crystal  symmetry  functional  minimum splitting between the top two valence bands near the VBM [eV]  mh* along the lightest direction [m_e]  energy separation between the VBM and the opposite-spin valence band edge [eV]  separation ΔE between the top valence band and the next lower band at the hole band edge [eV]
NaBiTi2O6  I4mm  DFT-r2SCAN  0.32  1.06  0.00  0.41